formula; case; method; boron-11 quadrupole coupling constant (QCC) [MHz]; Voronoi spin population of the atom [electrons]
h-boron nitride; (Si_B + B_N) complex, at the measured lattice, charge 0, spin 1/2, about Cs symmetry, nucleus: B with 2 B at 1.61 Å and 1 Si at 1.76 Å, part of the defect and with the most spin; r²SCAN on HSE06 geometries; 3.24; 0.488